Simulation summary

With HSE, we obtain for substitutional vanadium on the Si site neighboring substitutional As on the Si site in 4H-CSi (4H polytype, charge +1, spin 1/2, on the hexagonal site of Si and the quasi-cubic site of Si, about Cs symmetry, nucleus: V with 4 C at 1.94 to 2.02 Å, part of the defect and with the most spin) (remark: transition-metal guests' couplings missed their lab check; the orbital term is left out, and may be large) a principal ⁵¹V hyperfine value (smallest in size) of -94.3 MHz, a principal ⁵¹V hyperfine value (middle in size) of 107 MHz, a principal ⁵¹V hyperfine value (largest in size) of -211 MHz and a core-polarization part of the isotropic ⁵¹V hyperfine coupling of -250 MHz.